Simulation summary

formula & space group & system & theory & remark & result \\
\hline
trirutile-type MgBi₂O₆ & - & -0.5% biaxial strain parallel to (001) & r2SCAN+SOC & - & strain energy 0.445 meV atom⁻¹; average of the two in-plane principal stresses (tension taken as positive) -1.122 GPa \\
Ga₄NP₂Sb & #156 & - & HISS & - & Debye temperature from elastic wave velocities 360.0 K \\
Rh2Sn3Pb & Fmm2 & at 3 GPa & r2SCAN+SOC & - & mean atomic volume 19.8 Å³ per atom \\
CsTiO₆Cl & #149 & -2.4% biaxial strain parallel to (0001) & hybrid DFT (HSE06) & - & computed minimum direct energy gap 3.229 eV \\
WTaNbAl₉ & #42 & - & DFT-PBEsol & - & Debye temperature from elastic wave velocities 527.2 K \\
In₅Ga₂P₃Sb₄ & #160 & - & PET-MAD-S 1.6 (machine-learned potential) & without LO-TO splitting & top zone-centre optical mode 323 cm^-1 \\
MgTaI₄ & #166 & - & rVV10 & - & frequency of the lowest Γ-point optical mode (negative values denote imaginary frequencies) 18.45 cm^-1 \\
Cd2Cu4S3Se3 & P3m1 & - & r2SCAN+SOC & - & mean atomic volume 21.0 Å³ per atom \\